Calculated properties

1. thermal atomic layer deposition of Cu on Cu(111) using [CuI]3 and B$_2$H$_6$, doses: 10 Pa for 2 s then 100 Pa for 10 s, with 5 s purges: a mean-field microkinetic model on RPBE//rev-vdW-DF2 (worse than guessing on published processes) (remark: this model missed its lab check; growth may be false or begin too cold, as the functionals may put it too far downhill; self-limited growth, with solid B favoured; not yet steady) net Cu growth per cycle (300 °C) 3.1 atoms/nm²